Calculated properties

Task: estimate the r2SCAN+DMFT at 600 K with a fixed double counting, paramagnetic result for the iron aluminum silicide FeAl$_{6}$Si$_{2}$ [P$\bar{6}$2m].
Answer: paramagnetic DMFT band gap 0.0 eV, m*/m$_{DFT}$ from DMFT 1.19, electronic specific heat coefficient γ per formula unit from dynamical mean-field theory 7.5 mJ/(mol K²), largest DMFT instantaneous on-site magnetic moment (z component) 1.59 μ_B and largest long-lived local moment of the paramagnet along a single axis from dynamical mean-field theory 0.26 μ_B